First-principles data

When a Cl atom (bonded to 3 La of the surface) of reacted SiCl4 (split into Cl3Si (on La and O) and Cl (on La)) on bare hexagonal La2O3(0001) (coverage 0.83 per nm²) is calculated with r²SCAN+rVV10 (remark: other products may be lower), the min. Cl-La bond length (to surface) is 2.95 Å, the largest Cl(adsorbate)–La(surface) bond distance is 3.46 Å and the vertical offset Δz from the highest non-H atom of the pre-adsorption surface is 1.6 Å.